[r²SCAN+rVV10] low-cristobalite SiO2(101) (single-silanol coverage: 4.9 nm⁻²), band of the Si-O stretch of OH bonded to Hf and Si (one mode per cell) at the reacting site before the step O-HfCl3* + H2 → O-HfHCl2* + HCl (earlier: HfCl4 binds at O-H and loses Cl as HCl), 1.6 nm² supercell: average length of the stretching bonds = 1.675 Å, bond-parallel Cartesian force constant k_∥ between the two bonded atoms = 18.7 eV/Å²